DFT results

[GW (G0W0@PBEsol)] L12 HfPt3 in Pm-3m, -2.25% isotropic strain within the (001) plane: density of electronic states g(E) within roughly 0.2 eV on either side of the Fermi level = 0.058 states/eV per atom
[optPBE-vdW] nitrogen dioxide in P-1: calculated min. direct gap = 2.363 eV